First-principles data

[VASP (PBEsol)] 4H-SiC crystal grown in hydrogen (10^−1 bar, 1500 °C, anion share 1) with Al incorporated at 10^17.8 cm⁻³ and then heat-treated at 1200 °C (remark: hydrogen from H2 or its compound with the anion, whichever gives it the lower chemical potential): base-10 logarithm of the hole concentration per cm³ = 17.31, acceptor binding energy = 0.160 eV, supersaturation (μ − μ_sat) = -1.20 eV